Simulation summary

CeYbSe₃ [Cmcm], (100)-oriented surface, t_film = 6.0 Å
functional: hybrid DFT (HSE06)
remark: doubtful: it includes the strain energy of another functional's geometry
surface energy: 0.8 J/m2

Ga₇Au₂Ca₃ [C2/m], Y substituting for Ca (16-fold site), 1 out of 9
functional: DFT (PBEsol)
lattice constant a: 9.577 Å
lattice constant b: 5.525 Å
lattice constant c: 9.271 Å
mean distance from the doped site to its 16 nearest neighbours: 3.260 Å
change in volume per atom: -0.624 %